Pd on Pd(100) at +2% strain, at 400 K and 0.001 ML/s; VASP (PBE); activation energy for terrace diffusion 0.761 eV; log₁₀ of the nucleation density in islands/cm² 12.21; uncovered fraction of the seed surface after depositing 1 ML 27.1 %; fraction of atoms intermixed into the seed by exchange 0.0 %
Pd on Rh(100), at 418 K and 0.02 ML/s; PBE; activation energy for terrace diffusion 0.725 eV
Au/Pd(100) system at a strain of −2%, a growth temperature of 273 K and a deposition flux of 0.0014 monolayers/s; PBE; activation energy for terrace diffusion 0.553 eV; energy barrier for descending a step 0.483 eV